Calculated properties

Task: estimate the ωB97M-V/SMD//B3LYP-D4 result for the aqueous cleavage of the Si-C bond of Si(OH)2F-CH2SiH3 (a cluster model of SiC or SiCO) by HF with H3O⁺ (1 M pre-complexed etchant, +3 explicit H2O, associative route) (remark: this method missed its lab check).
Answer: ΔG of the reactant complex vs. separated reactants (25 °C) 28.7 kJ mol⁻¹, Gibbs energy of activation for TS1 measured from the separated reactants (Si-F formation and H transfer, 25 °C) 56.7 kJ mol⁻¹, G(adduct intermediate) − G(separated reactants) at 25 °C 38.4 kJ mol⁻¹, Gibbs free energy change ΔG on going from the separated reactants to the second TS (Si–C scission and hydrogen transfer) at 25 °C 149.2 kJ mol⁻¹ and Gibbs free energy of the product complex relative to the separated reactants at 25 °C -68.7 kJ mol⁻¹

Task: estimate the PBEsol ΔSCF on HSE06 geometries result for an added F atom (bonded to 1 Si at 1.58 Å; 3.9 Å into the amorphous Si4O5N2 from the interface) at an O vacancy with added 2 F (charge 0; 1.5 Å into the amorphous Si4O5N2 from the interface) in a stack of Si₄O₅N₂ layer on the (001) surface of silicon (remark: atoms' shifts narrowly missed their lab check; one small model of the interface).
Answer: F 1s BE (vs. Si VBM, calibrated to one measured peak) 686.14 eV